DFT results

- α-cristobalite SiO2(101) with 4.9 single silanols per nm², reaction O-H* + O-AlCl2* → (O)2AlCl* + HCl (later ligand exchange; following O-H* + AlCl3 → O-AlCl2* + HCl; the grafted Al is bonded to one O and one OH of the surface), 1.63 nm² cell: transition-state theory on ωB97M-V//r2SCAN+rVV10 (remark: r2SCAN+rVV10 missed its lab check on barriers; a lower path may exist; the products lie above the transition state) log10 of the rate constant in s⁻¹ at 100 °C -3.1, log10 of the rate constant in s⁻¹ at 200 °C 0.3, log10 of the rate constant in s⁻¹ at 300 °C 2.6, log10 of the rate constant in s⁻¹ at 400 °C 4.2
- Ru(acac)3 adsorbed on Mo(110), with half a layer of O in threefold hollows (2×1), intact molecule, surface coverage 0.55 nm^-2: rev-vdW-DF2 (remark: partly dissociated, with a bond stretched by over 18%) shortest Ru(adsorbate)-O(surface) bond length 2.08 angstrom
- amorphous InGaZnO4 of low density (5.53 g/cm³), O atom (bonded to 3 In; 3.11 Å from the defect) at an O vacancy (charge 0; the missing O was bonded to 2 In and 2 Ga; nearest metals Ga at 1.7 Å, In at 1.8 Å, In at 2.4 Å, Ga at 2.5 Å and In at 3.3 Å): r²SCAN (remark: such values missed their lab check; a learned potential made the glass) ¹⁷O C_Q 4.48 MHz, electric-field-gradient (EFG) asymmetry η 0.20
- α-PbO2-type TiO2 with 1 In for Ti and 1 V for Ti in 8 formula units, lowest arrangement found, stress-free: HSE06 on r2SCAN+rVV10 geometries (remark: the same calculation in r2SCAN+rVV10 missed its lab check; these methods wrongly put other TiO2 phases below rutile; the α-PbO2-type cell's phonons weren't tested) E − E_rutile -31.8 meV per formula unit
- non-crystalline Al2O3 with 7.2 surface OH groups per square nanometer, reaction C3H7Cl2Si* + H2 → C3H8Cl2Si + H* at a full inhibitor layer of trichloro(propyl)silane (bound by Si(nPr)Cl3 + H* → SiC3H7Cl2* + HCl; 2.7 per nm²), 1.11 nm² supercell: HSE06-D3(BJ)//r2SCAN+rVV10 (remark: r2SCAN+rVV10 missed its lab check on layers' densities and losses; one patch of a glass that a learned potential made; other bonds change too; the slab has a lower form) ΔEr for forming the adsorbed products from the non-interacting reactants 1.19 eV, reaction energy from the separated reactants to the separated products 2.21 eV, product desorption energy 1.01 eV
- AlN(0001) with 3/4 ML NH2 and 1/4 ML NH3 on the top-layer Al atoms, reaction N-H* + MoOF4 → N-MoOF3* + HF, 1.00 nm² supercell: rev-vdW-DF2//r2SCAN+rVV10 (remark: not checked against measurements; other bonds change too; the polar slab has an unscreened field) ΔEr for forming the adsorbed products from the non-interacting reactants -1.17 eV, reaction energy from the separated reactants to the separated products -0.52 eV, product desorption energy 0.65 eV
- GaN, layered hexagonal, buckling suppressed by constraint, cation-site dopants Ca (16.7%) and Hf (16.7%), relaxed lattice parameters and positions (zero stress), one Ga32Ca8Hf8N48 SQS, no configurational averaging: LDA (remark: not checked against measurements) relative energy (wurtzite phase = 0) 218.3 meV per formula unit
- Rh thermal ALD on Rh(111) with CpRh(cod) as precursor and H2 as co-reactant, doses: 10 Pa for 2 s then 100 Pa for 10 s, with 5 s purges, cod: 1,5-cyclooctadiene: a mean-field microkinetic model on optB88-vdW//rev-vdW-DF2 (worse than guessing on published processes) (remark: this model missed its lab check; the model has no sink for the precursor's carbon, so any that stays limits growth; no sign that the precursor is stable) atomic layer deposition window, upper temperature (scanned 50–400 °C) 400 °C
- non-crystalline In–Ga–Zn oxide with [In]:[Ga]:[Zn] = 4:1:1, O atom (bonded to 1 In, 1 Ga and 1 Zn; 2.52 Å from the defect) at interstitial H (charge -1; as H on metal; nearest metals In at 1.9 Å, Zn at 2.0 Å, In at 2.0 Å, Ga at 3.2 Å and In at 3.5 Å): LAK on r2SCAN geometries (remark: such values missed their lab check; a learned potential made the glass; usually not the lowest form at this charge) ¹⁷O C_Q 4.20 MHz
- La-doped polar orthorhombic Hf0.5Zr0.5O2 (Pca2₁) with La on 6.25% of cation sites and charge-compensating vacancies on 1.56% of O sites, (001) film, -2% biaxial strain, Hf15Zr15La2O63 SQS cell, single domain, axis 1 = long axis, axis 3 ∥ P (fluorite reference): r²SCAN (remark: not checked against measurements; functionals disagree widely) d33,f along the film normal -1.74 pm/V
- monoclinic Ga2O3, C_O, on O bonded to 3 Ga at 1.87 Å on average, magnetization 1 μB per cell at charge +1 and 0 μB per cell at charge 0: r²SCAN (remark: one charge is never the lowest (negative U); the host also self-traps holes; such energies were too low in their lab check) vertical photoionization energy for hole emission from charge state +1 2.47 eV
- non-crystalline HfO2 with 6.7 surface OH groups per square nanometer, hexanethiol adsorbed, 1.19 nm² supercell: transition-state theory on ωB97M-V//r2SCAN+rVV10 (remark: not checked against measurements; one patch of a glass that a learned potential made) molecular desorption activation energy from the local Arrhenius slope at 250 °C 1.23 eV, log10 of the first-order rate constant for molecular desorption in s⁻¹ at 150 °C 3.5, log10 of the first-order rate constant for molecular desorption in s⁻¹ at 250 °C 6.3, log10 of the first-order rate constant for molecular desorption in s⁻¹ at 350 °C 8.2, log10 of the first-order rate constant for molecular desorption in s⁻¹ at 450 °C 9.6
- Y+P co-substituted Hf0.5Zr0.5O2 with the tetragonal P42/nmc structure (cation-site fractions: 9.38% Y, 9.38% P), relaxed lattice parameters and positions (zero stress), one Hf13Zr13Y3P3O64 SQS, no configurational averaging: r2SCAN+rVV10 (remark: not checked against measurements; the tetragonal cell is distorted, and is tetragonal only on average) short lattice constant of the pseudocubic cell 5.080 angstrom, intermediate pseudocubic lattice parameter 5.126 angstrom, longest edge of the pseudocubic cell 5.185 angstrom
- NH2/NH-terminated amorphous Si3N4 (4.3 NH2/nm², 4.3 NH/nm²), 1,3-diisopropylimidazol-2-ylidene adsorbed, 2.33 nm² supercell: ωB97M-V//r2SCAN+rVV10 (remark: not checked against measurements; one patch of a glass that a learned potential made; the slab has a lower form) adsorption energy of the intact molecule, negative when bound -1.16 eV
- amorphous Al2O3 between TiN(001) electrodes, Al atom (bonded to 5 O at 1.76 to 2.13 Å; 4.0 Å into the amorphous Al2O3 from the electrode's outer plane) in a stack: r²SCAN (remark: one small model of the interface; the stack has a lower, rebuilt form) Bader partial charge q of aluminum (ground state) 2.58 e, electron gain on the core-hole atom in bands within about 1 eV of the Fermi level 0.01
- (Li, B)-codoped w-ZnO with Li on 25% and B on 25% of cation sites, relaxed lattice parameters and positions (zero stress), one Zn24Li12B12O48 SQS, no configurational averaging: PBEsol (remark: not checked against measurements) squared thickness-mode coupling factor k_t² 5.6 %
- dissociative attachment process e + RhFCl2 → F⁻ + RhCl2 in the gas phase: B2GP-PLYP-D3(BJ)//ωB97X-D3(BJ) (remark: not checked against measurements) Eth (thermochemical, 0 K) -0.44 eV
- C15 TiCr2, at the r2SCAN equilibrium geometry: HSE06 + Boltzmann transport with a constant mean free path (remark: not checked against measurements) [ρ(B) − ρ(0)]/ρ(0) (orbital, B ⊥ J, mean of three axes, Bλ = 100 T nm) 0.46 %, [ρ(B) − ρ(0)]/ρ(0) (orbital, B ⊥ J, mean of three axes, Bλ = 1000 T nm) 21 %, longitudinal Lorentz-force magnetoresistance Δρ/ρ0 (three-axis mean, B × mean free path = 100 T nm) 0.087 %, longitudinal Lorentz-force magnetoresistance Δρ/ρ0 (three-axis mean, B × mean free path = 1000 T nm) 3.3 %
- ScRuP in P-62m, #189, at the r2SCAN equilibrium geometry: HSE06 Fermi velocity averaged over the Fermi surface 7.13 ×10⁵ m/s
- Ca+V co-substituted rocksalt AlN (cation-site fractions: 4.17% Ca, 2.08% V), relaxed lattice parameters and positions (zero stress), one Al45Ca2VN48 SQS, no configurational averaging: r²SCAN (remark: not checked against measurements) a-axis lattice parameter 4.083 angstrom
- BN in F-43m, P on B's site, charge +2, no free-carrier scattering, 1e20 defects/cm³: HSE06 (partly with r2SCAN force constants) + T-matrix and Boltzmann transport (remark: the same calculation in r2SCAN missed its lab check on dopants that give free carriers; the defect's scattering is probably a little low) phononic thermal conductivity kph at 200 K 1090 W m⁻¹ K⁻¹, phononic thermal conductivity kph at 400 K 415 W m⁻¹ K⁻¹, phononic thermal conductivity kph at 600 K 318 W m⁻¹ K⁻¹
- Cl substituting for Si at the coincidence interface of Si-terminated CoSi2(111) with β-Si3N4(0001), one solute atom per 0.49 nm², matched at 4:1 surface cells, rotated by 0°, Si3N4 strained by -1.2% and -1.2%: RPBE (remark: not checked against measurements; an idealized interface, with no sites tried inside the Si3N4) solute segregation energy to the energetically preferred site from a substitutional site in bulk CoSi2 (negative if bound) -0.47 eV
- amorphous In-Ga oxide (In:Ga = 1:1), Ga atom (bonded to 4 O; 2.77 Å from the defect) at interstitial H (charge +1; as a hydroxyl; nearest metals Ga at 2.5 Å, Ga at 2.7 Å, In at 2.7 Å, In at 2.7 Å and Ga at 2.8 Å): HSE06 on r2SCAN geometries (remark: such values missed their lab check; a learned potential made the glass) ⁷¹Ga quadrupole coupling C_Q (eQV_zz/h) -11.6 MHz
- clean (010)-oriented NiSi surface (Pnma convention, b shorter than a and c), Cl atom (bonded to B, and to Si of the surface) of intact adsorbed BCl3, adsorption density 0.89 nm⁻²: RPBE ΔSCF on r2SCAN+rVV10 geometries (remark: not checked against measurements; the thin slab distorts; the surface is metastable, as it has a lower form; at best metastable, as a reacted form is lower) Cl 2p3/2 core-level shift (CLS) from Cl bound to B in gas-phase BCl3 after conversion to the vacuum scale by adding the adsorbate-free surface's work function -2.81 eV
- gaseous BHCl2: ωB97X-D3(BJ) electric dipole moment 0.52 D
- Sb in place of one Al atom in the top plane of the Al-terminated RuAl(100) surface: RPBE on rescaled rev-vdW-DF2 geometries (remark: the same calculation in rev-vdW-DF2 missed its lab check on pure metals) formation energy of substitutional Sb at the Al site relative to SbH3(g) − 3/2 H2(g) and Al(s) -0.97 eV, segregation energy relative to the equivalent site 5.8 Å below the surface (negative if this site is favored) -1.05 eV
- tetragonal (P42/nmc) ZrO2 with In on 12.5% of the cation sites and Nb on 12.5% of the cation sites, stress-free, one quasi-random Zr24In4Nb4O64 cell: PBEsol (remark: not checked against measurements) average high-frequency dielectric constant ε∞ 5.63
- anatase TiO2, V_Ti, charge -1, spin 1/2, about Cs symmetry, nucleus: Ti with 6 O at 1.85 to 2.04 Å, 2.04 Å from the atom with the most spin: DD-PBE0 on HSE06 geometries (remark: this charge is never the stable one; the state is in doubt) isotropic HFCC of titanium-47 2.73 MHz, dipolar hyperfine constant T for ⁴⁷Ti (A∥ = a_iso + 2T) 0.42 MHz, quadrupole coupling constant eQV_zz/h for titanium-47 48.7 MHz, net unpaired spin inside the atomic Voronoi polyhedron -0.017 electrons
- reaction TiCpCl2* + Al(CH3)2Cl2* → Ti(CH3)CpCl2* + Al(CH3)Cl2* on Al-terminated Al3Ti(110): optB88-vdW//rev-vdW-DF2 (remark: the same calculation in rev-vdW-DF2 missed its lab check; only an estimate, as no saddle converged; further bonds break past the saddle) activation barrier with respect to the separately adsorbed reactants 1.86 eV
- hexagonal La2O3 in P-3m1, #164, Zn_La, net spin moment: 1 μB for charge 0, 0 μB for charge -1: HSE06 (remark: the same atoms are lower as another defect; from an extrapolated curve; such values missed their lab check) reorganization energy in charge state 0, from the optimized geometry of charge state -1 0.97 eV, Huang–Rhys factor in charge state 0, starting from the geometry of charge state -1 36
- silicon (001)-2x1 passivated with chlorine except at the sites involved, reaction PCl3(g) → PCl2* + Cl* (dissociative adsorption) at the two atoms of one dimer (bare Si and bare Si), 2.36 nm² supercell: HSE06-D3(BJ)//r2SCAN+rVV10 (remark: its k-points omit Γ, so the gap may be too wide) calculated electronic gap of the thin slab model with its surface states prior to the reaction step 1.56 eV, energy of the slab's highest occupied state with respect to vacuum prior to reaction -6.31 eV, vacuum-aligned lowest empty level of the slab before the surface reaction -4.75 eV, calculated E_gap (thin slab, incl. surface states, TS) 1.51 eV, calculated thin-slab Eg including surface states in the adsorbed-product state 2.28 eV
- pristine Ru(0001), full inhibitor layer of diethyl sulfide (bound by Et2S → C2H5S* + C2H5*), lateral cell area 1.57 nm², 2.5 molecules per square nanometre: r2SCAN+rVV10 (remark: this form may be reached only by further steps) maximum gap diameter in the layer after loss of its most weakly bound molecule 4.5 angstrom, θ_vdW 0.87, largest gap diameter 1.4 angstrom, average adsorbate height above the surface (to the top atom of each molecule) 5.0 angstrom